a free-standing (110) film of 8 cation layers cut from polar orthorhombic (Pca21) HfO2, polar axis c, in-plane lattice relaxed, with areas as cut, bare; HSE06 on r2SCAN+rVV10 geometries (remark: not checked against measurements); surface energy per unit area (mean of both faces) 1.64 J/m^2; E − E(bulk monoclinic P21/c) 540.2 meV per cation; E_rel of the parent crystal (reference: bulk monoclinic P21/c) 72.4 meV per cation; abs(E_vac(top face) − E_vac(bottom face)) 0.00 eV
a free-standing (101) film of 5 cation layers cut from tetragonal (P42/nmc) ZrO2, indexed on a 3.6 × 3.6 × 5.2 Å cell, with 1 × (3 O replaced by 2 N) on each face per 45 Å² cell; one-shot HSE06 on r2SCAN+rVV10 orbitals and geometries (remark: not checked against measurements; it may have no barrier to the lower form; only metastable); surface energy per unit area (mean of both faces, relative to the crystal and free NH3 and H2O at 0 K) 2.68 J/m^2; energy with respect to the bulk monoclinic (P21/c) phase and isolated NH3 and H2O molecules at 0 K 858.3 meV per cation; reaction energy per 3 O replaced by 2 N in the bare film, consuming NH3 and releasing H2O (negative if favorable) 4.325 eV; Δ(E_vac − E_VBM) relative to the bare film (bulk VBM, mean of the two faces) -0.48 eV
freestanding Hf0.5Zr0.5O2 membrane with (010) faces and 6 cation layers, derived from the polar oIII polymorph (Pca2_1), polar axis c, Hf and Zr in alternate planes, with 2 × (O replaced by 2 F) on each face per 27 Å² cell; one-shot HSE06 on r2SCAN+rVV10 orbitals and geometries (remark: not checked against measurements; it may have no barrier to the lower form; only metastable); surface energy per unit area (mean of both faces, relative to the crystal and free HF and H2O at 0 K) -1.06 J/m^2; energy with respect to the bulk monoclinic (P21/c) phase and isolated HF and H2O molecules at 0 K -227.7 meV per cation; total-energy change per oxygen atom of the bare film replaced by 2 F, with uptake of HF and release of H2O (exothermic if negative) -2.401 eV; Δ(E_vac − E_VBM) relative to the bare film (bulk VBM, mean of the two faces) 0.04 eV
free-standing wurtzite (P6_3mc) AlN(0001) slab with 6 cation layers, 2×2 cell, with 3 × (Cl⁻ added on the positive face and H⁺ added on the negative face) per 33 Å² cell; r2SCAN+rVV10 (remark: not checked against measurements); surface energy per unit area (mean of both faces, relative to the crystal and free HCl at 0 K) 0.14 J/m^2; energy relative to bulk wurtzite (P63mc) and isolated HCl at 0 K 24.2 meV per cation; reaction energy relative to the bare film per pair of charges added to the surfaces, with uptake of HCl (negative if favorable) -5.356 eV
CoSi2 (cobalt disilicide), (132) face, fluorite structure, unreconstructed, terrace ending in a whole Si-Co-Si layer, vicinal to (111), second lowest-energy edge termination in PBEsol at midway chemical potentials, whose least coordinated atom is Si with 5 neighbours, stoichiometric; PBEsol (remark: not checked against measurements); surface energy per unit area 2.19 J/m^2
unsupported ultrathin film of rutile-phase TiO2 (P42/mnm) consisting of 10 cation planes parallel to (101), bare; r2SCAN on r2SCAN+rVV10 geometries (remark: not checked against measurements); surface energy per unit area (mean of both faces) 1.25 J/m^2; abs(E_vac(top face) − E_vac(bottom face)) 0.00 eV